When the rhombohedral Ag4Sn2Se5(10-11) surface (No. 166) (thickness t = 3.6 Å) is calculated with DFT-r2SCAN, the mean nearest-neighbour distance is 2.560 Å, the film thickness (nucleus to nucleus) is 2.054 Å and the minimum interatomic distance is 2.475 Å.
When an isolated sheet of trigonal Mn2NiO8 (No. 147) (2-layer-thick film) is calculated with r²SCAN+rVV10, the mean nearest-neighbour distance is 1.627 Å, the height difference Δz between the highest and lowest atoms is 13.31 Å and the mean spacing of neighbouring layers is 6.795 Å.
When the orthorhombic Mn5FeCo6(010) surface (No. 65) (thickness t = 6.0 Å) is calculated with DFT-r2SCAN, the mean nearest-neighbour distance is 2.447 Å, the film thickness (nucleus to nucleus) is 4.078 Å and the minimum interatomic distance is 2.438 Å.
We ran DFT-r2SCAN on the tetragonal chromous bromide(001) surface (No. 136) (thickness t = 3.7 Å) and found that its mean nearest-neighbour distance is 2.531 Å, its film thickness (nucleus to nucleus) is 1.591 Å and its minimum interatomic distance is 2.531 Å.
We ran DFT-PBEsol on the orthorhombic U2TlSe6(100) surface (No. 71) (thickness t = 5.9 Å) and found that its mean nearest-neighbour distance is 2.674 Å, its film thickness (nucleus to nucleus) is 3.902 Å and its minimum interatomic distance is 2.329 Å.
When the (010) surface of YScN2 (C2/m) (9.9 Å film) is calculated with DFT-r2SCAN, the mean nearest-neighbour distance is 2.163 Å, the film thickness (nucleus to nucleus) is 8.406 Å and the minimum interatomic distance is 2.092 Å.
We ran DFT-HSE06 on the monoclinic lanthanum scandium oxide(001) surface (No. 11) (thickness t = 12.8 Å) and found that its mean nearest-neighbour distance is 2.088 Å, its film thickness (nucleus to nucleus) is 10.94 Å and its minimum interatomic distance is 1.983 Å.
We ran DFT-r2SCAN on the (100) surface of Zr3SiO (Cmcm) (3.5 Å film) and found that its mean nearest-neighbour distance is 2.235 Å, its film thickness (nucleus to nucleus) is 2.396 Å and its minimum interatomic distance is 2.076 Å.
When the tetragonal Ta4W5Mo(110) surface (No. 123) (thickness t = 4.5 Å) is calculated with DFT-r2SCAN, the mean nearest-neighbour distance is 2.641 Å, the film thickness (nucleus to nucleus) is 2.216 Å and the minimum interatomic distance is 2.557 Å.
We ran DFT-r2SCAN on the orthorhombic ZrCoSi(100) surface (No. 62) (thickness t = 9.6 Å) and found that its mean nearest-neighbour distance is 2.386 Å, its film thickness (nucleus to nucleus) is 9.033 Å and its minimum interatomic distance is 2.182 Å.
We ran DFT-r2SCAN on the trigonal TaWN2(11-20) surface (No. 156) (thickness t = 7.5 Å) and found that its mean nearest-neighbour distance is 1.970 Å, its film thickness (nucleus to nucleus) is 6.918 Å and its minimum interatomic distance is 1.895 Å.
When the hexagonal CsPo(11-20) surface (No. 194) (thickness t = 12.4 Å) is calculated with DFT-r2SCAN, the mean nearest-neighbour distance is 3.546 Å, the film thickness (nucleus to nucleus) is 9.318 Å and the minimum interatomic distance is 3.223 Å.
We ran DFT-PBEsol on a (110) slab of Rh5CoAl4 (around 8 angstroms thick, outermost aluminum swapped out for gallium) and found that its mean nearest-neighbour distance is 2.508 Å, its height difference Δz between the highest and lowest atoms is 6.634 Å and its distance from a substituent to the closest unsubstituted atom of the slab is 2.558 Å.
When the tetragonal aluminium nitride(110) surface (No. 136) (thickness t = 13.1 Å) is calculated with DFT-HSE06, the mean nearest-neighbour distance is 1.824 Å, the film thickness (nucleus to nucleus) is 10.92 Å and the minimum interatomic distance is 1.728 Å.
When the tetragonal Ag4TeSe5(110) surface (No. 87) (thickness t = 6.2 Å) is calculated with DFT-r2SCAN, the mean nearest-neighbour distance is 2.671 Å, the film thickness (nucleus to nucleus) is 4.726 Å and the minimum interatomic distance is 2.620 Å.
When the (010) surface of Li2TlCl3 (Immm) (5.1 Å film) is calculated with DFT-HSE06, the mean nearest-neighbour distance is 2.496 Å, the film thickness (nucleus to nucleus) is 2.870 Å and the minimum interatomic distance is 2.370 Å.
When the (100) surface of FeCoHfSi2 (I-4m2) (3.8 Å film) is calculated with DFT-r2SCAN, the mean nearest-neighbour distance is 2.345 Å, the film thickness (nucleus to nucleus) is 3.550 Å and the minimum interatomic distance is 2.232 Å.
We ran DFT-r2SCAN on the rhombohedral Sr2CuSi(11-20) surface (No. 160) (thickness t = 8.3 Å) and found that its mean nearest-neighbour distance is 2.693 Å, its film thickness (nucleus to nucleus) is 6.524 Å and its minimum interatomic distance is 2.298 Å.
When the (010) surface of Sc6PtCu5 (Cmmm) (20.5 Å film) is calculated with DFT-r2SCAN, the mean nearest-neighbour distance is 2.733 Å, the film thickness (nucleus to nucleus) is 18.47 Å and the minimum interatomic distance is 2.636 Å.
We ran DFT-r2SCAN on the orthorhombic MnVSb2O8(010) surface (No. 65) (thickness t = 9.8 Å) and found that its mean nearest-neighbour distance is 1.956 Å, its film thickness (nucleus to nucleus) is 9.114 Å and its minimum interatomic distance is 1.871 Å.
We ran DFT-r2SCAN on the (100) surface of SrPd2GaSn (P4/nmm) (4.6 Å film) and found that its mean nearest-neighbour distance is 2.651 Å, its film thickness (nucleus to nucleus) is 2.881 Å and its minimum interatomic distance is 2.483 Å.
We ran DFT-r2SCAN on the tetragonal HfTaAg(001) surface (No. 129) (thickness t = 9.6 Å) and found that its mean nearest-neighbour distance is 2.878 Å, its film thickness (nucleus to nucleus) is 7.991 Å and its minimum interatomic distance is 2.828 Å.
We ran DFT-r2SCAN on the CsCl-type LaTl(110) surface (thickness t = 5.5 Å) and found that its mean nearest-neighbour distance is 3.450 Å, its film thickness (nucleus to nucleus) is 3.154 Å and its minimum interatomic distance is 3.450 Å.
We ran DFT-r2SCAN on the hexagonal NbAu2(11-20) surface (No. 191) (thickness t = 9.2 Å) and found that its mean nearest-neighbour distance is 2.711 Å, its film thickness (nucleus to nucleus) is 7.251 Å and its minimum interatomic distance is 2.647 Å.